In experiments on bulk CdAs2 (tetragonal, I4122), the band gap is 1.0 eV. We ran HSEsol on a (0 0 1)-oriented monoclinic CdAs2 surface (No. 14) (film thickness 12.3 Å) and found that its calculated band gap is 0.57 eV. When Sb_Te (site 2 of 2) in trigonal NbWSe3Te (No. 156) (substitution level 1/6) is calculated with optB88-vdW (remark: doubtful: it includes the strain energy of another functional's geometry), the substitution energy is 1.14 eV. We ran LDA on monoclinic NbMoAs4 (No. 10) (remark: doubtful: it includes the strain energy of another functional's geometry) and found that its energy of formation is -0.44 eV/atom. We ran PET-MAD-S 1.6 (machine-learned potential) on orthorhombic HfTi2C (No. 65) and found that its shear modulus (Hill average) is 90.69 GPa, its Young's modulus (Hill average) is 223.2 GPa, its Poisson's ratio (Hill average) is 0.230, its longitudinal speed of sound in a polycrystal is 5.773 km/s, its transverse speed of sound in a polycrystal is 3.417 km/s and its elastic Debye temperature is 453.9 K. We ran PBEsol+DMFT on orthorhombic HfFe6Ga6 (No. 71) and found that its largest lasting moment of a d shell in the paramagnet is 1.484 μB and its largest instantaneous moment of a d shell is 2.180 μB. When Bi_Se (3-fold site) in gamma-Sr2GeSe4 (substitution level 1/16) is calculated with r²SCAN+rVV10, the substitution energy is 2.49 eV. We ran PBEsol+DMFT on V_Cl^× (site 3 of 6) in triclinic Li2AgMnCl6 (No. 1) (supercell of 30 atoms) and found that its largest lasting moment of a d shell in the paramagnet is 4.829 μB and its largest instantaneous moment of a d shell is 4.846 μB. We ran r²SCAN+rVV10 on the (010) surface of Cu2CdGeS3Se (Cm) (3.9 Å film) and found that its ionization energy is 5.91 eV.